Computed values

amorphous phase of InGaZnO$_{4}$ (270 K/ps quench), O atom (bonded to 1 In, 1 Ga and 2 Zn; to 2 In and 1 Ga without the defect; 3.25 Å from the defect) at interstitial H (charge -1; as a hydroxyl; nearest metals Zn at 2.4 Å, Ga at 2.4 Å, Ga at 2.8 Å, Ga at 3.4 Å and Ga at 3.6 Å)
functional: LAK on r²SCAN geometries
remark: such values missed their lab check; a learned potential made the glass; metals trap two of the electrons, and in HSE06 such forms are almost never as stable as charge +1; includes a lasting rearrangement of the glass; the sign means little, as η is near 1
¹⁷O QCC (C_Q): -3.85 MHz

amorphous SiO2 with 4.1 OH per nm², reaction O-H* + Ru(EtCp)2 → O-Ru(EtCp)* + EtCpH (Ru(EtCp)2 = bis(ethylcyclopentadienyl)ruthenium) at a full inhibitor layer of trimethoxy(propyl)silane (bound by Si(nPr)(OMe)3 + H* → SiC5H13O2* + CH4O; 2.8 per nm²), less one molecule per cell,, 1.45 nm² cell, gas at 10 Pa
functional: transition-state theory on ωB97M-V//r²SCAN+rVV10
remark: not checked against measurements; one patch of a glass that a learned potential made; the slab has a lower form; with estimated vibrations
activation energy for reaction out of the adsorbed state from the Arrhenius equation at 250 °C: 2.60 eV
decadic logarithm of the rate coefficient in s⁻¹ for reaction out of the adsorbed state at 250 °C: -14.0
log k$_{b}$ (base 10, backward reaction, s⁻¹) at 250 °C: 4.7
Arrhenius desorption energy E$_{des}$ of the gaseous product, T = 250 °C: 1.13 eV
decadic logarithm of the rate constant for release of the gaseous product from the surface in s⁻¹ at 250 °C: 6.9
decadic logarithm of the reaction probability per incident molecule at 250 °C: -24.4

monoclinic HfO$_{2}$, Cd$_{Hf}$, global-minimum configuration found for each charge state
functional: DD-r²SCAN
remark: not checked against measurements
lowest principal value of the force dipole tensor at defect charge q = 0 (positive when it dilates the crystal): 4.0 eV
median of the three elastic dipole tensor eigenvalues for the defect with charge 0 (positive when the crystal tends to expand): 12.1 eV
largest principal value of the elastic dipole tensor in charge state 0 (positive for lattice expansion): 15.5 eV